First-principles data

r2SCAN predicts that Mg$_2$ZrCu$_9$ (R-3m, No. 166) has an unscreened Drude ħω_p of 4.32 eV, a smallest principal value of unscreened ħω_p of 4.15 eV, a lowest plasmon excitation energy of 11.56 eV, a Q$_{LSP}$ (−ε′/ε″) at 633 nm of 0.98, a solar absorptance of an opaque sample of 26 % and a daylight transmission at 10 nm thickness of 30 %.
r2SCAN predicts that W$_3$Al (Cmmm, No. 65) has an unscreened Drude ħω_p of 5.41 eV, a smallest principal value of unscreened ħω_p of 4.55 eV, a lowest plasmon excitation energy of 23.98 eV, a solar absorptance of an opaque sample of 42 %, a daylight transmission at 10 nm thickness of 14 % and a bandwidth of hyperbolic dispersion of 0.00 eV.
r2SCAN predicts that CaYPt$_4$In$_2$ (P-6m2, No. 187) has an unscreened Drude ħω_p of 4.70 eV, a smallest principal value of unscreened ħω_p of 3.98 eV, a lowest plasmon excitation energy of 11.62 eV, a Q$_{LSP}$ (−ε′/ε″) at 633 nm of 0.31, a solar absorptance of an opaque sample of 37 % and a daylight transmission at 10 nm thickness of 33 %.
r2SCAN gives TaNb$_2$C$_2$ (R-3m, No. 166) an unscreened Drude ħω_p of 5.07 eV, a smallest principal value of unscreened ħω_p of 4.57 eV, a lowest plasmon excitation energy of 11.57 eV, a Q$_{LSP}$ (−ε′/ε″) at 633 nm of 0.01, a solar absorptance of an opaque sample of 41 % and a daylight transmission at 10 nm thickness of 23 %.
r2SCAN gives Ba$_2$ZnTcO$_6$ (Fm-3m, No. 225) an unscreened Drude ħω_p of 1.13 eV, a lowest plasmon excitation energy of 0.75 eV, a transparency bandwidth above the plasmon resonance of 1.02 eV, a solar absorptance of an opaque sample of 77 %, a daylight transmission at 10 nm thickness of 76 % and a mean imaginary dielectric constant ε₂ due to interband transitions at wavelengths of 800 to 2500 nm of 0.11.
r2SCAN gives Au$_2$InSn (Pm, No. 6) an unscreened Drude ħω_p of 7.69 eV, a smallest principal value of unscreened ħω_p of 7.02 eV, a lowest plasmon excitation energy of 11.40 eV, a Q$_{LSP}$ (−ε′/ε″) at 633 nm of 1.4, a solar absorptance of an opaque sample of 18 % and a daylight transmission at 10 nm thickness of 19 %.
r2SCAN predicts that Y3Mg3PdSi2 (P-62m) has an unscreened Drude ħω_p of 2.49 eV, a smallest principal value of unscreened ħω_p of 1.76 eV, a lowest plasmon excitation energy of 13.51 eV, a solar absorptance of an opaque sample of 49 %, a daylight transmission at 10 nm thickness of 24 % and a bandwidth of hyperbolic dispersion of 0.00 eV.
r2SCAN predicts that La$_2$MgAg$_3$In$_4$ (P-4m2, No. 115) has an unscreened Drude ħω_p of 4.42 eV, a smallest principal value of unscreened ħω_p of 3.69 eV, a lowest plasmon excitation energy of 11.08 eV, a Q$_{LSP}$ (−ε′/ε″) at 633 nm of 0.32, a solar absorptance of an opaque sample of 41 % and a daylight transmission at 10 nm thickness of 34 %.